Calculated properties

Ta3Ga2 (P4/mbm), (100) surface, 3.4 Å film
functional: DFT-PBE
remark: doubtful: it includes the strain energy of another functional's geometry
E_surf: 2.46 J/m2

indium, slab model of the (001) surface, about 13 Å thick, with Zn for the outermost In
functional: WC
remark: doubtful
average DOS within approximately ±0.2 eV of the Fermi level: 0.405 states/eV per atom

Hf2ZrS6 (C2/m)
functional: PBE+D3(BJ)
V/N: 21.6 Å³/atom

alpha-tin monoxide, two-dimensional (2D) nanosheet, 4 layers
functional: vdW-DF-C09
ionization energy: 4.14 eV
experimental value: SnO (P4/nmm): ionisation energy = 4.65 eV (film, p-type, measured in air, photoelectron spectroscopy in air)

α-alumina, tungsten on the aluminum site (W_Al), 1 in 16
functional: mBJ
net spin magnetization integrated over the cell: 3 μ_B
largest local spin magnetic moment μ_spin: 2.724 μ_B

orthorhombic Al2InP2As (100) surface (Imm2), 6.0 Å film
functional: DFT-PBEsol
E_surf: 0.86 J/m2

FeAl2O4 (Fd-3m)
functional: PBE+U
remark: doubtful
average DOS within approximately ±0.4 eV of the Fermi level: 0.393 states/eV per atom

rhombohedral Cd5STe4 (11-20) surface (R3m), 4.5 Å film
functional: DFT-PBEsol
ionization energy: 5.47 eV

hexagonal WSSe (P-6m2), neutral tungsten vacancy (V_W) (next to 6 Se), 24-atom cell
functional: DFT-PBEsol
net spin magnetization integrated over the cell: 0.000 μ_B
largest local spin magnetic moment μ_spin: 0.000 μ_B

Bi2Te2Se (R-3m), neutral Se-on-Bi antisite, 35-atom cell
functional: DFT-HSE06
remark: doubtful
net spin magnetization integrated over the cell: 1 μ_B

rhombohedral AlInO3 (R3c), gallium on the aluminum site (Ga_Al), 1 in 8
functional: DFT-PBE
remark: doubtful: it includes the strain energy of another functional's geometry
substitution energy: 3.09 eV

InGaS3 (R3c), (11-20) surface, 12.7 Å film
functional: DFT-r2SCAN
ionization energy: 6.93 eV

orthorhombic W3NbSe8 (Pmm2), phosphorus on the selenium site (P_Se) (site 1 of 4), 12.5% P
functional: LAK
average DOS within approximately ±0.4 eV of the Fermi level: 0.410 states/eV per atom

trigonal Mg6Te5Se (P31m)
functional: DFT-PBEsol
average electron effective mass: 0.18 m_0

Sn5C4Ge (R3m), (11-20) surface, 7.5 Å film
functional: DFT (LDA)
remark: doubtful: it includes the strain energy of another functional's geometry
E_surf: 1.32 J/m2

trigonal AlInSb2 (P3m1), neutral aluminum on the antimony site (Al_Sb) (site 6 of 6), 36-atom cell, from the pure elements
functional: PW91
remark: doubtful: it includes the strain energy of another functional's geometry
ΔEf: 1.90 eV